DFT results

We ran r2SCAN with half a core hole on an O atom (of a hydroxyl; neighbours Ga at 1.93 Å (which has 5 O), In at 2.12 Å (5 O); H at 0.993 Å; 0.99 Å from the defect) at interstitial H (charge +1; as a hydroxyl; nearest metals Ga at 2.4 Å, In at 2.6 Å, In at 2.6 Å, In at 2.9 Å and In at 3.2 Å) in amorphous indium-gallium oxide (1:1 In:Ga) (remark: such values missed their lab check; a learned potential made the glass) and found that its O K-edge XANES onset shift (same atom, with defect minus without) is 1.70 eV and its O K-edge NEXAFS centroid shift referenced to the same atom without the defect is 1.51 eV.
We ran r2SCAN on r2SCAN+rVV10 geometries on Ti_Al substitutional defect at the 180° DW on (21$\bar{3}$0) in wz-AlN (kinked IDB*, kink spacing 2½ cells, migrating by kink motion, charge state +1, one defect per 82 Å² of wall) (remark: not checked against measurements; uncorrected for its images' field, which can attract the wall) and found that its barrier to the wall stepping through the defect in the more favourable direction is 0.799 eV, its domain-wall step barrier through the defect, harder direction is 0.799 eV, its highest overall energy barrier for domain-wall motion past the defect in the easier direction is 1.102 eV and its overall barrier to wall passage through the defect, higher-barrier direction is 1.144 eV.
We ran r2SCAN ΔSCF on an O atom (neighbours Zn at 2.01 Å (which has 3 O), Ga at 2.02 Å (4 O), Zn at 2.08 Å (4 O), In at 2.19 Å (5 O); 2.51 Å from the defect) at an O vacancy holding one H (charge +1; as H on metal; the missing O was bonded to 1 In, 1 Ga and 1 Zn; nearest metals Ga at 1.8 Å, Zn at 1.9 Å, In at 2.2 Å, Zn at 3.2 Å and Ga at 3.2 Å) in InGaZnO$_4$ quenched into the amorphous state at 270 K ps⁻¹ (remark: not checked against measurements; a learned potential made the glass; without the cell's charged background, about 0.2 eV higher per unit of positive charge) and found that its O 1s core-level binding energy shift relative to the O average in the defect-free film is -0.08 eV.
When an isolated Rh adatom on Rh(111) with 0.25 ML of Ir substituted into the surface layer is calculated with transition-state theory on r2SCAN+rVV10 with PBEsol's prefactor (remark: not checked against measurements; the program warned about an electronic state; the slab's magnetism may be an artefact; the added element's arrangement is assumed), the k$_{hop}$ per path along the easiest direction (T = 25 °C) is 570000 s⁻¹, the k$_{hop}$ per path along the easiest direction (T = 100 °C) is 1.2e+07 s⁻¹, the k$_{hop}$ per path along the easiest direction (T = 250 °C) is 4e+08 s⁻¹ and the k$_{hop}$ per path along the easiest direction (T = 400 °C) is 2.8e+09 s⁻¹.
When Ga on Si's site next to interstitial C in diamond cubic Si (Fd-3m) (net spin 0 μB at charge +1 and 1 μB at charge 0, in a metastable form at charge 0) is calculated with DFT (r2SCAN) (remark: it has rearranged away from the named sites; one vibration describes it poorly; such values missed their lab check), the Huang–Rhys factor S for relaxation in charge state +1 from the geometry of charge state 0 is 39, the effective vibrational quantum ħΩ at charge +1 along the generalized coordinate Q between charge states +1 and 0 is 11 meV, the effective vibrational quantum ħΩ at charge 0 along the generalized coordinate Q between charge states +1 and 0 is 11 meV and the emission FWHM at 0 K for hole capture in charge state 0 is 0.06 eV.
When the reaction H(g) + NH2* → NH* + H2(g) (abstraction by a radical) at a surface Si atom on 4H-SiC(0001), otherwise H-terminated (neighbouring Si atom carrying H, lateral cell area 0.98 nm²) is calculated with HSE06-D3(BJ)//r2SCAN+rVV10 (remark: not checked against measurements), the energy of the separated products relative to the separated reactants is 0.49 eV.
We ran DD-r2SCAN on Zn on Si's site in beta-Si3N4 (P63/m) (in its lowest form at each charge) (remark: not checked against measurements) and found that its minimum eigenvalue of the elastic dipole tensor P(q = -2), electron chemical potential at the VBM (positive for a defect that expands the host) is 11.4 eV, its median eigenvalue of P$_{ij}$ for q = -2 and E$_F$ = E$_v$ (positive = lattice expansion) is 17.1 eV and its largest principal elastic dipole component, q = -2, Fermi level referenced to and set at the VBM (positive sign for lattice dilation) is 18.1 eV.
We ran rev-vdW-DF2 on the reaction Al(acac)(CH3)2* → Al(CH3)2* + acac* on Mo(111) (acac: acetylacetonate) (remark: this method missed its lab check; the barrier may be far too high, as the path may not begin at the reactant's lowest pose) and found that its reaction barrier measured from the adsorbed reactant is 0.44 eV and its energy of the activated complex relative to the reactant in the gas phase is -2.60 eV.
We ran PBEsol ΔSCF on r2SCAN+rVV10 geometries on an O atom (bonded to C, and to Ru of the surface; one of 3 alike) of intact adsorbed tricarbonyl(2,3-dimethylbutadiene)ruthenium on bare Ru(0001) (coverage 0.99 per nm²) (remark: its lab check passed, but had no case like this; at best metastable, as a reacted form is lower) and found that its O 1s BE (vs. E$_F$, one-point calibration to experiment) is 531.06 eV.
When the reactant complex of the gas-phase reaction Al(CH3CH(CH3)O)(CH3)2 + cyclo[OSiH2OSiH2OSiH2] → Al(OSiH2OSiH2OSiH2CH3)(CH3CH(CH3)O)(CH3) (singlet; second reactant: a molecular model of a siloxane ring of three Si; surface modeled: silica) is calculated with ωB97X-D3(BJ), the entropy relative to the separated reactants at 298 K and 1 bar is -199.7 J/(mol K), the length of the additional O-Si bond between the two reactants is 1.92 Å, the Mayer bond order (MBO) of the additional O–Si bond linking the reactants is 0.54 and the sum of Hirshfeld charges on the atoms of the first reactant is 0.05 e.
We ran PBE0-D3(BJ) on the gas-phase reaction ZnMe(NiPr2) → ZnMe(NHiPr) + propene (remark: not checked against measurements) and found that its single-step enthalpy barrier at 298 K is 250.5 kJ mol⁻¹ and its ΔS^‡ for one step at 298 K, 1 bar is -3 J/(mol K).
When H interstitial in amorphous In-Ga-O (In:Ga = 1:5) (charge state -1, H bonded to Ga (1.60 Å), closest O 2.48 Å away from H) is calculated with DFT (r2SCAN) (remark: a learned potential made the glass; this method's wavenumbers just missed their lab check), the harmonic ν$_{max}$ of H is 1745 cm⁻¹ and the H Bader charge is -0.42 e.
We ran r2SCAN+rVV10 on vacancy-compensated Y-doped Pca2₁ HfO$_2$, Y on 6.25% of cation sites and vacancies on 1.56% of O sites ((111) film, ε$_{xx}$ = ε$_{yy}$ = -3%, single SQS cell (Hf$_{30}$Y$_2$O$_{63}$)) and found that its cell volume normalised by the number of cation sites is 32.39 Å³, its average anion off-centering along the polar direction, relative to the fluorite sites is 0.282 Å and its σ$_{in}$-plane, mean (+ tensile, − compressive) is -13.1 GPa.
When a neutral Mo atom interacting with a neutral Hg atom in vacuum (lowest-lying state found, classical elastic scattering, repulsive part of the interaction, vs. relative kinetic energy) is calculated with scalar-relativistic CCSD(T) (remark: not checked against measurements), the momentum-transport cross section for collisions at 100 eV is 5.51 Å² and the momentum-transport cross section for collisions at 300 eV is 3.52 Å².
When the reaction BH3(g) → BH2* + H* (dissociative adsorption) at the two atoms of one dimer (bare Ge and bare Ge) on clean Ge(001)-2×1, strained by −3.0% in its plane (2.41 nm² cell) is calculated with r2SCAN+rVV10 (remark: other bonds change too), the bond distance of the new B-Ge bond in the product state is 1.98 Å and the bond distance of the new H-Ge bond in the product state is 1.55 Å.
We ran DFT-LDA on antipolar orthorhombic (Pbca) ZrO2 with Ti on 6.25% of the cation sites (clamped to the polar phase's (111) plane at +3% biaxial strain, in its own lowest orientation, one quasi-random Zr30Ti2O64 cell) (remark: not checked against measurements; the polar phase is strongly distorted) and found that its relative energy with respect to the ferroelectric Pca2_1 film is 16.7 meV per formula unit.
We ran hybrid DFT (HSE06) on F on O's site in amorphous In2O3 (at an O site originally bonded to In at 2.12 Å, In at 2.12 Å, In at 2.18 Å, In at 2.25 Å, Fermi level at the conduction band minimum, against ½F2 and ½O2) (remark: a learned potential made the glass; not checked against measurements; one site in one model; the ion has left its site, so it's more like an interstitial near a neutral vacancy) and found that its defect formation energy E^f[X^q] for q = -1 is 1.69 eV.
We ran harmonic transition-state theory on rev-vdW-DF2 on Si$_3$H$_8$* dissociation to SiH$_3$SiHSiH$_3$* + H* over the Ru/Si-terminated CsCl-type RuSi(110) slab (remark: this method missed its lab check on barriers; an adsorbate has partly split; the surface itself rearranges; it probably has a faster way to split) and found that its log₁₀ of the forward rate constant k$_f$ (s⁻¹) at 200 °C is 5.5, its log₁₀ of the forward rate constant k$_f$ (s⁻¹) at 300 °C is 6.7 and its log₁₀ of the forward rate constant k$_f$ (s⁻¹) at 400 °C is 7.5.
We ran r2SCAN-D4/SMD//B3LYP-D4 on aqueous Si-Cl scission on post-halogen-etch Si (Si(SiH$_3$)$_3$-Cl cluster) with F⁻ as the attacking species (explicit solvation by 2 further H2O, 1 mol dm⁻³ etchant, by an associative mechanism) (remark: this method missed its lab check) and found that its Gibbs free energy of association of the separated reactants into the reactant complex at 25 °C is 27.7 kJ mol⁻¹, its Gibbs free energy of the intermediate (adduct) relative to the separated reactants at 25 °C is -31.7 kJ mol⁻¹ and its ΔG of the product complex vs. separated reactants (25 °C) is -43.5 kJ mol⁻¹.
We ran ωB97M-V/SMD//B3LYP-D4 on aqueous-phase Si(CH$_3$)$_3$-OCH$_2$CH$_3$ (starting structure, before any attack on the bond at the dash) and found that its WBI(Si–O_leaving) is 0.72, its q$_{IAO}$(central Si) is 1.59 e, its IAO atomic charge on the departing O atom is -0.76 e, its HOMO level is -9.865 eV and its E$_{LUMO}$ (possibly a diffuse state) is 1.121 eV.
We ran LAK on r2SCAN geometries on an In atom (bonded to 6 O; to 5 O without the defect; 2.57 Å from the defect) at interstitial H (charge -1; as a hydroxyl; nearest metals Ga at 2.4 Å, In at 2.6 Å, In at 2.7 Å, In at 3.2 Å and In at 3.2 Å) in amorphous 2:2:1 indium-gallium-zinc oxide (remark: such values missed their lab check, which had only other elements; a learned potential made the glass; metals trap two of the electrons, and in HSE06 such forms are almost never as stable as charge +1; includes a lasting rearrangement of the glass) and found that its ¹¹⁵In quadrupole coupling C_Q (eQV_zz/h) is 248 MHz.
When an O atom (bonded to 1 Ga and 2 Zn; 3.83 Å from the defect) at interstitial H (charge -1; as a hydroxyl; nearest metals Zn at 2.4 Å, Zn at 2.4 Å, Zn at 2.4 Å, Ga at 2.9 Å and Zn at 2.9 Å) in amorphous gallium-zinc oxide (1:5 Ga:Zn) is calculated with DFT (r2SCAN) (remark: such values missed their lab check; a learned potential made the glass; metals trap two of the electrons, and in HSE06 such forms are almost never as stable as charge +1), the ¹⁷O NMR quadrupolar coupling parameter C_Q is 3.98 MHz and the asymmetry parameter of the nuclear quadrupole interaction is 0.83.
We ran r2SCAN+rVV10 on AlCl3 adsorbed on fluorinated hexagonal La2O3(0001), with 15.0 F per nm² (adsorbed without dissociation, 0.83/nm²) (remark: one of several forms of this termination; the surface is metastable, as it has a lower form; a bond of the surface opens) and found that its shortest adsorbate–surface Cl–La distance is 3.09 Å, its shortest adsorbate–surface Al–F distance is 1.84 Å and its largest change in Al-Cl bond length on adsorption is 0.321 Å.
We ran ωB97M-V/SMD//B3LYP-D4 on Si(OH)$_2$(NH$_2$)(OSiH$_3$)(aq) + H$_3$PO$_4$(aq) → Si(OH)$_2$(NH$_2$)(OP(O)(OH)$_2$)(aq) + SiH$_3$(OH)(aq) (1 M in pure H2O, no dissociation, no explicit solvent waters) (remark: checked against only a few measurements) and found that its reaction Gibbs energy Δ$_r$G at 25 °C is 0.4 kJ mol⁻¹ and its electronic energy difference ΔE$_{el}$ (products minus reactants) is -13.8 kJ mol⁻¹.
When Mg$_2$Cu (Fddd) (cell axes in order of increasing length a, b, c) is calculated with DFT (r2SCAN) (remark: not checked against measurements), the areal ballistic conductance for transport normal to the (111) plane is 0.563 ×10¹⁵ S/m² and the direction-averaged specific Sharvin conductance is 0.534 ×10¹⁵ S/m².
We ran ωB97M-V/SMD//B3LYP-D4 on HF$_2$⁻ attack on a Si(SiH$_3$)$_2$(OH)-GeH$_3$ cluster representing SiGe with Si–Ge bond rupture in aqueous medium (explicit solvation by 3 further H2O, 1 mol dm⁻³ etchant, by an associative mechanism) (remark: this method missed its lab check; no saddle was found, so a constrained structure stands in for it) and found that its G(TS2) − G(separated reactants) for the Si–Ge bond-breaking step at 25 °C is 57.3 kJ mol⁻¹.
When the dissociation of Si$_3$H$_8$* into SiH$_3$SiHSiH$_3$* and H* on the Si-terminated (112) surface of tetragonal MoSi$_2$ precovered with 16.9 Si/nm² (surface cell area 1.24 nm²) is calculated with r2SCAN+rVV10//rev-vdW-DF2 (remark: the same calculation in rev-vdW-DF2 missed its lab check on clean surfaces' barriers; the layer has a lower arrangement that the search missed; the surface itself rearranges; counts from the reactant's rearranged layer; it binds differently on the clean surface), the transition-state energy relative to that on the clean surface, both referenced to the gas phase is 0.00 eV.
We ran PBE0-D3(BJ)/SMD//B3LYP-D4 on the aqueous reaction H3PO4 + GeF3(OSiH3) → P(O)(OH)2(OGeF3) + SiH3(OH) (undissociated molecules at 1 mol/L in pure water, no explicit solvent) (remark: checked against only a few measurements) and found that its reaction Gibbs energy Δ$_r$G at 25 °C is 19.1 kJ mol⁻¹.
We ran r2SCAN+rVV10 on rutile TiO$_2$ ((101) film coherently strained to WO$_2$, space group P1, axes of the ideal rutile cell) (remark: not checked against measurements; undoped rutile TiO2 comes out much too soft) and found that its average polar displacement of Ti along a is 0.002 Å, its avg. Ti polar shift ∥ b is 0.000 Å, its site-averaged Ti polar displacement δ$_c$ is 0.003 Å and its ionic polarization calculated from formal charges is 0.6 μC/cm².
When gaseous CF3I (name: trifluoroiodomethane) is calculated with binary-encounter-Bethe (BEB) theory on Hartree-Fock orbitals with an ωB97M-V threshold (remark: not checked against measurements), the total electron impact ionisation cross-section at 100 eV is 8.59 Å², the total electron impact ionisation cross-section at 200 eV is 7.23 Å², the total electron impact ionisation cross-section at 500 eV is 4.50 Å² and the total electron impact ionisation cross-section at 1000 eV is 2.81 Å².
We ran DFT (r2SCAN) on an O atom (bonded to 3 In; 3.18 Å from the defect) at an O vacancy holding one H (charge -1; as H on metal; the missing O was bonded to 3 In; nearest metals In at 1.4 Å, In at 2.1 Å, In at 2.3 Å, Zn at 2.9 Å and Zn at 3.3 Å) in amorphous 4:2:3 indium-gallium-zinc oxide (remark: such values missed their lab check; a learned potential made the glass; it may ionize in a larger cell; metals trap two of the electrons, and in HSE06 such forms are almost never as stable as charge +1; the sign means little, as η is near 1) and found that its ¹⁷O NMR quadrupolar coupling parameter C_Q is -3.68 MHz and its asymmetry parameter of the nuclear quadrupole interaction is 0.90.
We ran B2GP-PLYP-D3(BJ)//ωB97X-D3(BJ) on the gas-phase dissociation GeClI → GeI + Cl (remark: not checked against measurements) and found that its energy required to break the bond at T = 0 K is 3.91 eV.